DFT results

MgV2O5 (Cmcm) (-1.2% uniaxial strain along [001]) was studied in r2SCAN meta-GGA, where its calculated VBM–CBM gap equals 1.3 eV.

vanadium selenide (V2Se5) (#11) was studied in r2SCAN+D3(BJ), where its calculated VBM–CBM gap equals 0.0 eV.

TiAlMo5 (Fmm2) was studied in BEEF-vdW, where its calculated VBM–CBM gap equals 0.0 eV.

C10H10AuN2S8 (#2) was studied in rVV10, where its calculated VBM–CBM gap equals 0.2 eV.

zirconium palladium platinum silicide (ZrPd2PtSi4) (#6) was studied in TPSS, where its calculated VBM–CBM gap equals 0.0 eV.

lithium niobium fluoride (Li2NbF6) (#162) was studied in SCAN+rVV10, where its calculated VBM–CBM gap equals 0.0 eV.

the Ag-In-Bi compound AgIn8Bi2 (#12) ((100) plane strained biaxially by -2.4%) was studied in vdW-DF-cx, where its calculated VBM–CBM gap equals 0.0 eV.

Within HSE06 hybrid DFT, palladium selenide (Pd3Se) (#63) is found to have a calculated VBM–CBM gap of 0.0 eV.